When the (10-11) surface of Co3Cu2 (#166) (8.5 Å thick) is calculated with r²SCAN+rVV10, the net magnetic moment is 1.10 μB/atom.
When Mg at the Sc position (8-fold site) in Sc4IrPt2Zn (#166) (substitution level 1/16) is calculated with GGA-PBEsol, the substitution energy is 0.55 eV.
We ran r²SCAN on Fe at the Mo position (site 1 of 3) in ordered W0.25Mo0.75S1.5Te0.5 (#156) (substitution level 1/9) (remark: doubtful: it includes the strain energy of another functional's geometry) and found that its substitution energy is 3.38 eV.
When the (100) surface of ScRhAu2 (#139) (3.9 Å thick) is calculated with r²SCAN, the surface energy is 1.51 J/m2.
We ran HSE on the (101) surface of Hf4ZnGa (#124) (8.1 Å thick) and found that its work function is 3.70 eV.
We ran GGA-PBEsol on ordered Na0.25Li0.75N3 (#12) (remark: doubtful: the cell isn't fully relaxed) and found that its volume is 11.5 Å³/atom.
We ran rVV10 on a sheet of Be2H3BO5 (P1) (1 layer) (remark: doubtful) and found that its ionization energy is 4.33 eV.
We ran GGA-PBEsol on ordered HgSn0.5Si0.5As2 (#82) and found that its shear modulus (Hill average) is 26.87 GPa, its Young's modulus (Hill average) is 70.19 GPa, its elastic constant C11 is 85.24 GPa, its elastic constant C12 is 47.78 GPa, its elastic constant C13 is 49.44 GPa and its elastic constant C33 is 80.02 GPa.
We ran MS1 on a neutral Sb-on-Pt antisite (next to 11 Pt and 1 Sb) in Pt8Sb (I4/mmm) (27-atom cell, Sb-rich) (remark: doubtful: it includes the strain energy of another functional's geometry) and found that its formation energy is -0.60 eV.
We ran GGA-PBEsol on a (0001)-oriented film of Sc3Zr (about 8 Å thick, with hafnium in place of the outermost scandium) and found that its work function is 4.29 eV.
We ran r²SCAN on Fe at the In position in CsCl-type RhIn (substitution level 1/16) and found that its substitution energy is 0.74 eV.
When an atomically thin sheet of ordered InTe0.5Se0.5 (#8) (1 monolayer) is calculated with DFT-LDA (remark: doubtful), the ionization energy is 5.29 eV.
We ran r²SCAN on the (11-20) surface of Mg2SeTe (P3m1) (13.2 Å film) and found that its ionization energy is 6.08 eV.
When ordered In0.375Ga0.625N (#6) is calculated with HSE, the lattice constant a is 5.374 Å, the lattice constant b is 3.303 Å and the lattice constant c is 11.55 Å.
We ran DFT-LDA on WHfS4 (#12) (remark: doubtful: it includes the strain energy of another functional's geometry) and found that its formation energy is -1.13 eV/atom.
We ran DD-PBE0 on calcium fluorotitanate (#148) and found that its calculated widest gap near the Fermi level is 10.50 eV and its calculated gap between filled and empty levels is 10.50 eV.
We ran vdW-DF-cx on the (010) surface of RuCoNi (#25) (12.5 Å thick) (remark: doubtful: it includes the strain energy of another functional's geometry) and found that its surface energy is 3.29 J/m2.
When the (11-20) surface of BaYZn2Ge2 (P-3m1) (6.4 Å film) is calculated with GGA-PBEsol, the calculated band gap is 0.00 eV.
We ran r²SCAN on neutral interstitial Re in PbReF6 (#148) (32-site supercell) (remark: doubtful) and found that its largest shift of a host atom is 1.941 Å.
When Ni3Sn2Sb (#63) is calculated with MACE-MPA-0 (machine-learned potential), the shear modulus (Hill average) is 51.27 GPa, the Young's modulus (Hill average) is 132.4 GPa, the Poisson's ratio (Hill average) is 0.292, the longitudinal speed of sound in a polycrystal is 4.554 km/s, the transverse speed of sound in a polycrystal is 2.470 km/s and the elastic Debye temperature is 315.3 K.
We ran MACE-MPA-0 (machine-learned potential) on Sb at the Zr position in K2Li2ZrTe4 (#5) (substitution level 1/4) and found that its substitution energy is 2.69 eV.
We ran HSE12s on HfCu2Al (#194) and found that its density of states within about 0.4 eV of the Fermi level is 0.283 states/eV per atom.
We ran PET-MAD-S 1.6 (machine-learned potential) on Sn at the As position in Ti2As (#62) (substitution level 1/8) and found that its substitution energy is 2.23 eV.
When the (001) surface of K4InBr5 (#87) (6.5 Å thick) is calculated with GGA-PBEsol, the electron affinity is 1.32 eV.
We ran GGA-PBEsol on the (101) surface of Zr5MnSb2 (#140) (12.2 Å thick) and found that its work function is 3.55 eV.
When the (11-20) surface of RbHoS2 (#166) (6.0 Å thick) is calculated with r²SCAN (remark: not the ground state), the ionization energy is 4.25 eV.
We ran DFT-LDA on N at the O position (next to 1 Cd and 3 Zn) in CdZn5O6 (#21) (substitution level 1/12) and found that its net spin moment of the cell is 1 μB.
When the (11-20) surface of manganese monoselenide (#194) (5.6 Å thick) is calculated with HSE (remark: not the ground state), the largest spin moment on one atom is 4.391 μB.
We ran EAM (force field) on Fe4Pt4Ni (#139) and found that its shear modulus (Hill average) is 50.66 GPa, its Young's modulus (Hill average) is 140.3 GPa, its elastic constant C11 is 295.8 GPa, its elastic constant C12 is 124.7 GPa, its elastic constant C13 is 184.2 GPa and its elastic constant C33 is 242.2 GPa.
When Br at the S position (site 1 of 2) in a sheet of ZrTiSnS6 (substitution level 1/24) is calculated with TM, the work function is 5.70 eV.
When the (10-11) surface of Li2CaAg2As2 (#166) (7.5 Å thick) is calculated with r²SCAN, the surface energy is 0.83 J/m2.
We ran HISS on ordered Cd0.5Zn0.5Sn3O4 (#6) and found that its density of states within about 0.4 eV of the Fermi level is 0.093 states/eV per atom.